{"compound": "GdCu11AlNb3O16", "space_group": "P1", "method": "r²SCAN", "density [g cm⁻³]": 5.86, "energy above the convex hull of competing phases [meV/atom]": 218, "atomization energy per atom [eV/atom]": 5.17}
{"compound": "In2Zr5Te8", "space_group": "C2/m", "method": "r²SCAN+rVV10", "density [g cm⁻³]": 6.55, "energy above the convex hull of competing phases [meV/atom]": 174, "atomization energy per atom [eV/atom]": 4.45, "DOS(EF) [per eV per atom]": 0.40}
{"compound": "CaAl2O4 (calcium monoaluminate)", "space_group": "P2_1/m", "method": "r²SCAN", "density [g cm⁻³]": 3.63, "energy above the convex hull of competing phases [meV/atom]": -11, "atomization energy per atom [eV/atom]": 6.27, "measured": "CaAl2O4 (P21/c): density 2.98 g/cm³"}
{"compound": "Li2ZnFe2(AsO3)2(OH)2", "space_group": "C2/m", "method": "r²SCAN+U", "density [g cm⁻³]": 3.82}
{"compound": "K2Ba5Mg4Mn8As12", "space_group": "I4/mmm", "method": "r²SCAN+rVV10", "density [g cm⁻³]": 4.91, "energy above the convex hull of competing phases [meV/atom]": 24, "atomization energy per atom [eV/atom]": 3.70}
{"compound": "Hf2Pb2B", "space_group": "P-3m1", "method": "r²SCAN", "density [g cm⁻³]": 11.31, "atomization energy per atom [eV/atom]": 5.16, "DOS(EF) [per eV per atom]": 0.712}
{"compound": "BaPbS2", "space_group": "P2_1/c", "method": "r²SCAN", "density [g cm⁻³]": 5.43, "energy above the convex hull of competing phases [meV/atom]": -6, "atomization energy per atom [eV/atom]": 4.25}
{"compound": "BiAs3O6", "space_group": "P-1", "method": "r²SCAN", "density [g cm⁻³]": 5.27, "energy above the convex hull of competing phases [meV/atom]": 54, "atomization energy per atom [eV/atom]": 4.04}
{"compound": "KGaTi2O6", "space_group": "C2/c", "method": "r²SCAN+rVV10", "density [g cm⁻³]": 3.88, "atomization energy per atom [eV/atom]": 5.97}
{"compound": "RbLiSe", "space_group": "P4/nmm", "method": "r²SCAN+rVV10", "density [g cm⁻³]": 3.65, "energy above the convex hull of competing phases [meV/atom]": -52, "atomization energy per atom [eV/atom]": 3.11}
{"compound": "PtGe3O8", "space_group": "Pnn2", "method": "r²SCAN", "density [g cm⁻³]": 7.83, "atomization energy per atom [eV/atom]": 4.81}
{"compound": "Be3GePN5", "space_group": "Pna2_1", "method": "r²SCAN", "density [g cm⁻³]": 3.99, "energy above the convex hull of competing phases [meV/atom]": 10, "atomization energy per atom [eV/atom]": 5.26}
{"compound": "Mn3Co8Si5", "space_group": "Pm-3m", "method": "r²SCAN", "density [g cm⁻³]": 7.46, "energy above the convex hull of competing phases [meV/atom]": 5, "atomization energy per atom [eV/atom]": 4.91, "DOS(EF) [per eV per atom]": 0.19}
{"compound": "La11Ni8Sb11", "space_group": "C2", "method": "r²SCAN+rVV10", "density [g cm⁻³]": 7.19, "energy above the convex hull of competing phases [meV/atom]": 42, "atomization energy per atom [eV/atom]": 4.96}
{"compound": "ThI2Br2", "space_group": "C2/m", "method": "r²SCAN+D4", "density [g cm⁻³]": 5.27, "energy above the convex hull of competing phases [meV/atom]": 32}
{"compound": "Gd13Sc3O24", "space_group": "R-3", "method": "r²SCAN", "density [g cm⁻³]": 7.10, "energy above the convex hull of competing phases [meV/atom]": 35, "atomization energy per atom [eV/atom]": 7.03}